Calculated properties

crystal	symmetry	method	result
HfTi4Ru	C2/m	DFT-r2SCAN	V_zz at the Hf nucleus 13.0 ×10²¹ V/m²; EFG asymmetry (Hf) 0.42; modulus of the hafnium nuclear quadrupole coupling e²Qq/h 1063 MHz; highest ν_NQR(Hf) 224 MHz; V_zz at the Ru nucleus 4.83 ×10²¹ V/m²; EFG asymmetry (Ru) 0.82
monoclinic LaNaSiS4	P2_1	r2SCAN shifted to the HSE06 gap	n (λ = 589 nm, E nearly ⊥ ab) 2.24; refractive index along the b axis at 589 nm 2.28; principal refractive index at 589 nm (3° from a) 2.33
C32H36AsClNO4Rh	P1	r2SCAN+rVV10	minimum hydrogen–chlorine bond distance d_min 2.25 Å
Co5Ga3	Cmmm	DFT-r2SCAN	average volume per atom 11.6 Å3/atom